According to harmonic transition-state theory on RPBE//rev-vdW-DF2, the reaction Ti(CH3CH(CH2)CH3)I3* → Ti(CH3C(CH2)CH3)I3* + H* on Al-terminated γ-TiAl(110) (remark: further bonds break past the saddle) has a 200 °C forward rate constant, log10(k/s⁻¹) of 0.7, a 300 °C forward rate constant, log10(k/s⁻¹) of 2.9, a 400 °C forward rate constant, log10(k/s⁻¹) of 4.5 and a 300 °C reverse rate constant per site at unit coverages, log10(k/s⁻¹) of 5.8.
At the harmonic transition-state theory on rev-vdW-DF2 level, the surface reaction SiCl4* → SiCl3* + Cl* on the Si-terminated IrSi(011) surface (axes b < a < c) (remark: this method missed its lab check on barriers) shows a 200 °C forward rate constant, log10(k/s⁻¹) of 4.2, a 300 °C forward rate constant, log10(k/s⁻¹) of 5.7, a 400 °C forward rate constant, log10(k/s⁻¹) of 6.7, a 300 °C reverse rate constant per site at unit coverages, log10(k/s⁻¹) of -9.1 and a base-10 logarithm of the reactive sticking coefficient at 300 °C of -6.6.
According to harmonic transition-state theory on r²SCAN+rVV10//rev-vdW-DF2, the reaction Ru(PF3)3* → Ru(PF3)2* + PF3* on Al-terminated RuAl(100) (remark: the same calculation in rev-vdW-DF2 missed its lab check on barriers; the barrier may be too low, as DFT didn't follow the whole path) has a 200 °C forward rate constant, log10(k/s⁻¹) of -2.9, a 300 °C forward rate constant, log10(k/s⁻¹) of 0.0 and a 400 °C forward rate constant, log10(k/s⁻¹) of 2.1.
At the harmonic transition-state theory on RPBE//rev-vdW-DF2 level, the reaction Mo(N(CH3)2)* + O* → Mo(CH3NCH2)* + OH* on Mo(111) shows a log10 k_fwd (s⁻¹ per site, unit coverages) at 200 °C of 3.0, a log10 k_fwd (s⁻¹ per site, unit coverages) at 300 °C of 4.7, a log10 k_fwd (s⁻¹ per site, unit coverages) at 400 °C of 5.9 and a 300 °C reverse rate constant per site at unit coverages, log10(k/s⁻¹) of 9.4.
At the harmonic transition-state theory on r²SCAN+rVV10//rev-vdW-DF2 level, the reaction AlBrCl2* → AlCl2* + Br* on Al-terminated Al3Ti(110) (remark: the same calculation in rev-vdW-DF2 missed its lab check on barriers) shows a 200 °C forward rate constant, log10(k/s⁻¹) of 10.7, a 300 °C forward rate constant, log10(k/s⁻¹) of 11.0, a 400 °C forward rate constant, log10(k/s⁻¹) of 11.3, a 300 °C reverse rate constant per site at unit coverages, log10(k/s⁻¹) of 11.7 and a base-10 logarithm of the reactive sticking coefficient at 300 °C of 0.0.
At the harmonic transition-state theory on rev-vdW-DF2 level, SiHOC(CH3)(CHC(CH3)(O))* → acac* + SiH* on the Si-terminated PtSi(011) surface (b < a < c) (acac: acetylacetonate) (remark: this method missed its lab check on barriers; a much lower path may exist) shows a 200 °C forward rate constant, log10(k/s⁻¹) of -1.4, a 300 °C forward rate constant, log10(k/s⁻¹) of 1.5, a 400 °C forward rate constant, log10(k/s⁻¹) of 3.4 and a 300 °C reverse rate constant per site at unit coverages, log10(k/s⁻¹) of 4.7.
At the harmonic transition-state theory on r²SCAN+rVV10//rev-vdW-DF2 level, the reaction Rh(CH2CHCHCH2)(Cp)* → Rh(CH2CHCCH2)(Cp)* + H* on Rh(211) precovered with 11.2 H per nm² (1.78 nm² cell) (remark: the same calculation in rev-vdW-DF2 missed its lab check on clean surfaces' barriers; the slab's lower magnetic state isn't used; may be too fast, as any rise to the separated fragments isn't counted) shows a 200 °C forward rate constant, log10(k/s⁻¹) of 8.8, a 300 °C forward rate constant, log10(k/s⁻¹) of 9.6, a 400 °C forward rate constant, log10(k/s⁻¹) of 10.2 and a base-10 logarithm of the reaction probability per incident gas molecule at 300 °C, if not blocked by the layer of 0.0.
According to harmonic transition-state theory on rev-vdW-DF2, the reaction of adsorbed N2H4 with adsorbed Cl to give adsorbed NH2NH and adsorbed HCl on Ru(0001) pre-covered with 6.9 Cl atoms per nm² (surface cell area 1.02 nm²) (remark: this method missed its lab check on clean surfaces' barriers; the barrier may be too high, as the path starts above the reactants' lowest state) has a log10 k_fwd (s⁻¹ per site, unit coverages) at 200 °C of 0.6, a log10 k_fwd (s⁻¹ per site, unit coverages) at 300 °C of 3.2 and a log10 k_fwd (s⁻¹ per site, unit coverages) at 400 °C of 5.0.